Computed values

crystal	space group	system	theory	remark	result
amorphous 1:4:1 indium-gallium-zinc oxide	-	H atom (neighbours Ga at 1.57 Å (which has 3 O), Zn at 1.77 Å (4 O); nearest O at 2.30 and 2.52 Å; H at 2.03 Å) at an O vacancy holding two H (charge 0; as two H on metals; the missing O was bonded to 3 Ga; nearest metals Ga at 1.8 Å, Ga at 2.0 Å, Ga at 2.4 Å, Ga at 2.8 Å and Zn at 3.2 Å)	HSE06 on r2SCAN geometries	such values missed their lab check, which had only other elements; a learned potential made the glass	²H quadrupolar coupling constant (C_Q) 0.099 MHz; η (EFG) 0.14
amorphous InGaZnO4 (cooled at 270 K/ps)	-	O atom (bonded to 1 In and 2 Zn; to 1 In, 1 Ga and 2 Zn without the defect; 2.54 Å from the defect) at an O vacancy (charge 0; the missing O was bonded to 2 In, 1 Ga and 1 Zn; nearest metals Ga at 1.5 Å, Zn at 2.2 Å, In at 2.3 Å, In at 2.8 Å and Ga at 3.3 Å)	HSE06 on r2SCAN geometries	such values missed their lab check; a learned potential made the glass	C_Q (e²qQ/h) of ¹⁷O -4.14 MHz
Zr–O bond cleavage in Zr(OH)$_3$-OZr(OH)$_3$ (a cluster model of ZrO$_2$) by aqueous NH$_2$OH attacking through its O atom	-	pathway other than the lowest located, new ligand first coordinates at the metal center, 3 additional waters treated explicitly, 1 molar etchant	ωB97M-V/SMD//B3LYP-D4	this method missed its lab check; the metal has fewer neighbors than in many solids, so may react far more easily than its film; the metal may hold too few waters; ωB97M-V's barriers on metals are below measured ones; forms with a further bridge, which can be much lower, were left out	activation free energy at 25 °C (largest rise from the reactants or any earlier minimum) 76.1 kJ mol⁻¹
bare copper (111) substrate	-	band of the umbrella of CH3 bonded to C (one mode per cell) at the reacting site after the step EtSH → SEt* + H* (EtSH dissociates at a bond to H), in-plane cell area of 0.9 nm²	PBEsol	such values missed their lab check in r2SCAN+rVV10; the product may have lower forms	harmonic wavenumber 1327 cm⁻¹
vapor-phase conversion of PtCl2(CO)2 into PtH(OH)Cl2(CO)2 via H2O oxidative addition	-	-	ωB97M-V//ωB97X-D3(BJ)	this method missed its lab check on transition metals' reaction enthalpies	enthalpy of reaction at 298 K 190.3 kJ mol⁻¹; Gibbs free energy change for the reaction at 100 °C and 1 bar 240.4 kJ mol⁻¹; Gibbs free energy change for the reaction at 200 °C and 1 bar 254.1 kJ mol⁻¹; Gibbs free energy change for the reaction at 300 °C and 1 bar 267.5 kJ mol⁻¹; Gibbs free energy change for the reaction at 400 °C and 1 bar 280.8 kJ mol⁻¹
CW	P$\bar{6}$m2, #187	free-standing (11$\bar{2}$0) nanofilm (thickness 1.75 nm), 12 monolayers	PBEsol + non-self-consistent spin-orbit coupling on rescaled r2SCAN geometries	functionals differ widely on its moments	DOS at E$_F$ 0.268 states/(eV atom)
amorphous SiO2 with 4.1 OH per nm², carrying the product of O-H* + Ru(dmpd)2 → O-Ru(dmpd)* + Hdmpd	-	reaction Ru(dmpd)* + H2 → RuH(dmpd)* + H* (with that H on an atom that held the fragment), at a gas pressure of 10 Pa, in a 1.45 nm² simulation cell	transition-state theory on rev-vdW-DF2//r2SCAN+rVV10	not checked against measurements; one patch of a glass that a learned potential made; the precursor's own reaction is doubtful; the product can fall back, so it assumes a further step that takes 1 s; the slab has a lower form	log10 of the net rate per site in s⁻¹ at 150 °C, ignoring competing reactions -12.9; log10 of the net rate per site in s⁻¹ at 250 °C, ignoring competing reactions -12.4; log10 of the net rate per site in s⁻¹ at 350 °C, ignoring competing reactions -12.1; log10 of the net rate per site in s⁻¹ at 450 °C, ignoring competing reactions -11.9
perovskite SrTiO3 with 4 Ca for Sr in 8 formula units	-	one quasi-random cell, (001) film clamped to the lattice of SrRuO3, space group Pm, pseudocubic axes a ≤ b, single domain at 0 K and fixed strain	PBEsol	the same calculation in r2SCAN+rVV10 missed its lab check; the perovskite cell's tilts and polarity may come from its cation order; for one orientation of the dopants; the cell is polar, so this may be a frozen ferroelectric's response; omits the quantum motion that keeps real SrTiO3 non-polar	orientationally averaged static dielectric constant 83.0; out-of-plane static κ 96.9; ε$_a$(0) 39.8; static dielectric constant along b 112; zero-frequency relative permittivity for E ∥ c 96.9
amorphous 4:1:1 indium-gallium-zinc oxide	-	O atom (bonded to 2 In and 2 Zn at 2.05 to 2.15 Å), quenched structure 2, no defects	r2SCAN	such values missed their lab check; a learned potential made the glass	C_Q (e²qQ/h) of ¹⁷O -1.28 MHz; η (EFG) 0.59
NaCl-type AsZr	-	r2SCAN-optimized geometry	r2SCAN + Boltzmann transport with a constant mean free path	this method missed its lab check; the lattice has imaginary phonons at 295 K in one or more functionals	low-field ordinary Hall constant at 295 K (positive if hole-like) -1.98 ×10⁻¹⁰ m³/C
PH* + * → H* + P* on Ru(0001), with * a surface site	-	-	rev-vdW-DF2	-	phosphorus-hydrogen distance in the activated complex (bond being broken) 1.91 Å; modulus of the imaginary harmonic frequency of the transition structure on a rigid slab 412 cm⁻¹; Bader charge on the adsorbate in the transition state (net) -0.16 e; ZPVE correction to the forward barrier height -0.08 eV
rutile F$_2$Mg	-	P interstitial	HSE06	-	d$_{NN}$(P–F) at q = +5 1.61 Å; d$_{NN}$(P–F) at q = +3 1.57 Å; d$_{NN}$(P–F) at q = +2 1.67 Å; d$_{NN}$(P–F) at q = +1 1.82 Å; d$_{NN}$(P–F) at q = 0 1.64 Å; d$_{NN}$(P–F) at q = -1 1.74 Å
[Pd(NH$_3$)$_2$(OH)(H$_2$O)]+ in aqueous media	-	square-planar geometry, singlet state	ωB97M-V/SMD//B3LYP-D4 with no outer waters	-	IAO-derived charge on the palladium atom 0.92 e; mean IAO partial charge per coordinated ammonia molecule 0.28 e; partial charge on the hydroxide ligand from intrinsic atomic orbital analysis -0.65 e; net charge on the water ligand from IAO population analysis 0.16 e; maximum hydrogen IAO charge 0.443 e
clean ($\bar{1}$11) facet of m-ZrO$_2$	-	reaction Zr* + 2 AlCl3(g) → [2 Al in Zr's place, with 2 Cl adsorbed]* + ZrCl4(g) at a top Zr atom (originally bonded to 6 O), surface area of 1.33 nm² per cell	r2SCAN+rVV10	not checked against measurements	conversion energy ΔE$_{conv}$ -3.34 eV
monoclinic HfO2	P21/c	Sr on Hf's site, net spin 2 μB at charge +2 and 1 μB at charge +1, in a metastable form at charge +2	DD-r2SCAN	such values missed their lab check	photon energy of vertical emission on electron capture at charge +2, if radiative 4.40 eV
C	Fd$\bar{3}$m, #227	Al at a substitutional site, charge +1, spin 1, about C3v symmetry, nucleus: C with 3 C at 1.49 to 1.50 Å and 1 Al at 1.81 Å, with the most spin, mean of 3 alike	PBEsol on HSE06 geometries	probably depends on the cell's size	¹³C Fermi contact term a 6.12 MHz; ¹³C anisotropic hyperfine parameter b (A∥ = a + 2b) 10.6 MHz; integrated spin magnetization in the atom's Voronoi volume 0.176 electrons
wurtzite GaN with Sr on 8.33% of the cation sites and Sn on 8.33% of the cation sites	-	stress-free, one quasi-random Ga40Sr4Sn4N48 cell	r2SCAN	not checked against measurements	a lattice parameter 3.276 Å; c-axis lattice constant 5.303 Å
In impurity at the Σ9 (221)[1$\bar{1}$0] symmetric tilt grain boundary in body-centered cubic Mo	-	Mo-site substitution at the site of greatest compression, GB area per solute 0.89 nm²	r2SCAN	this method missed its lab check	solute binding energy relative to a substitutional site in bulk Mo, negative if bound -0.28 eV
zero-bias junction of w-AlN(0001) with Ti-terminated TiN(111) on both sides	-	8 cation layers, mismatch taken up by straining the rock-salt TiN, abrupt interfaces, no domain walls	r2SCAN+rVV10	not checked against measurements	lower principal misfit strain in the electrode fitted to the film (+ tensile, − compressive) 3.9 %; maximum in-plane principal strain applied to the electrode to match the film (positive for tension) 3.9 %
surface-bound SiHF on IrSi (011) in the b < a < c axis setting, Si-terminated	-	-	rev-vdW-DF2	this method missed its lab check	formation energy relative to HF(g), SiH$_4$(g) and H$_2$(g) -2.60 eV
gaseous HfCl2(OEt)	-	name: dichloro(ethoxo)hafnium	B2GP-PLYP-D3(BJ)//ωB97X-D3(BJ)	not checked against measurements	vertical ionization energy 7.27 eV; adiabatic ionization energy (AIE) 7.00 eV; E(neutral) − E(anion) with both at the neutral equilibrium geometry 0.91 eV; adiabatic electron affinity E$_{ea}$ 0.94 eV; E(neutral) − E(anion) at the anion's equilibrium geometry 1.03 eV
perovskite SrHfO3	-	(111) film at -2% biaxial strain, space group P21/c	DD-PBE0 on r2SCAN+rVV10 geometries	not checked against measurements	theoretical band-gap energy 6.38 eV
In-doped wurtzite GaN with In on 16.7% of cation sites	-	(0001) growth plane, +1% biaxial strain, disorder represented by a single quasi-random Ga$_{40}$In$_8$N$_{48}$ supercell	HSE06 on r2SCAN+rVV10 geometries	this method missed its lab check	theoretical band-gap energy (counting any defect levels) 2.56 eV
V_O in a-In-Ga-Zn-O (In:Ga:Zn = 2:1:1)	-	N = 171 atoms, sample 2	HISS	a learned potential made the glass; not checked against measurements; corrected for the glass's own relaxation	CTL (+2/0) depth from the CBM, most stable site at each charge -0.03 eV